Computed values

electron-impact ion-pair formation from gas-phase SnF4(PH3) producing SnF4⁻ and PH3⁺ was studied in PBE0-D3(BJ)//ωB97X-D3(BJ) (remark: not checked against measurements), where its 0 K thermochemical threshold energy equals 7.84 eV. Within r2SCAN-D4//ωB97X-D3(BJ), gas-phase negative ion formation via e⁻ + HfOI → HfO⁻ + I (remark: not checked against measurements; includes a large, rough spin-orbit shift) is found to have a 0 K thermochemical threshold energy of 2.30 eV. Within r2SCAN-D4//ωB97X-D3(BJ), the gas-phase dissociative ionization e⁻ + Mo(EtCp)(CO)2 → Mo(EtCp)(CO)⁺ + CO + 2 e⁻ (remark: not checked against measurements) is found to have a 0 K thermochemical threshold energy of 8.63 eV. Within PBE0-D3(BJ)//ωB97X-D3(BJ), the gas-phase dissociative electron attachment e⁻ + TiCpH2 → TiH2⁻ + Cp (remark: not checked against measurements; a ground state's spin is unsure) is found to have a 0 K thermochemical threshold energy of 3.37 eV. the gas-phase dissociative ionization e⁻ + SiH3(hmds) → SiH2(hmds)⁺ + H + 2 e⁻ (hmds: bis(trimethylsilyl)amido) was studied in ωB97M-V//ωB97X-D3(BJ) (remark: not checked against measurements), where its 0 K thermochemical threshold energy equals 9.79 eV. the OAc + H⁺ + 2e⁻ channel in the electron ionization of gas-phase AcOH (parent molecule: acetic acid) was studied in ωB97M-V//ωB97X-D3(BJ), where its 0 K thermochemical threshold energy equals 18.12 eV. gas-phase dissociative electron capture by [ZnCl2(thf)] producing Cl⁻ and neutral [ZnCl(thf)] (thf: tetrahydrofuran) was studied in B2GP-PLYP-D3(BJ)//ωB97X-D3(BJ) (remark: not checked against measurements), where its 0 K thermochemical threshold energy equals 1.09 eV. the gas-phase dissociative ionization e⁻ + TeMe2 → TeMe⁺ + CH3 + 2 e⁻ was studied in ωB97M-V//ωB97X-D3(BJ) (remark: not checked against measurements), where its 0 K thermochemical threshold energy equals 10.55 eV. Within CCSD(T)//ωB97X-D3(BJ), the gas-phase dissociative electron attachment e⁻ + BMe2(iPr) → BMe2 + iPr⁻ (remark: not checked against measurements) is found to have a 0 K thermochemical threshold energy of 4.34 eV. the dissociation of an isolated HfCl2(NH2)2 molecule into HfCl(NH2)2 and Cl⁻ upon capture of a free electron was studied in r2SCAN-D4//ωB97X-D3(BJ) (remark: not checked against measurements), where its 0 K thermochemical threshold energy equals 1.79 eV. Within r2SCAN-D4//ωB97X-D3(BJ), the dissociation of an isolated CoOBr molecule into CoO and Br⁻ upon capture of a free electron (remark: not checked against measurements) is found to have a 0 K thermochemical threshold energy of 0.37 eV. Within PBE0-D3(BJ)//ωB97X-D3(BJ), the gas-phase dissociative ionization e⁻ + Ta(NEtMe) → Ta⁺ + NEtMe + 2 e⁻ (remark: not checked against measurements; an atom's spin-orbit lowering may be too small) is found to have a 0 K thermochemical threshold energy of 10.93 eV. the gas-phase dissociative ionization e⁻ + InMe2(NCO) → InMe2⁺ + NCO + 2 e⁻ was studied in PBE0-D3(BJ)//ωB97X-D3(BJ) (remark: not checked against measurements), where its 0 K thermochemical threshold energy equals 9.92 eV. Within PBE0-D3(BJ)//ωB97X-D3(BJ), gas-phase negative ion formation via e⁻ + IrOCl → IrO⁻ + Cl (remark: not checked against measurements) is found to have a 0 K thermochemical threshold energy of 2.02 eV. gas-phase negative ion formation via e⁻ + MoCl3Br2 → MoCl3Br⁻ + Br was studied in B2GP-PLYP-D3(BJ)//ωB97X-D3(BJ) (remark: not checked against measurements), where its 0 K thermochemical threshold energy equals -1.14 eV. the gas-phase dissociative ionization e⁻ + Nb(NtBu)Br2 → NbBr2 + NtBu⁺ (rearranged) + 2 e⁻ was studied in ωB97M-V//ωB97X-D3(BJ) (remark: not checked against measurements), where its 0 K thermochemical threshold energy equals 11.30 eV.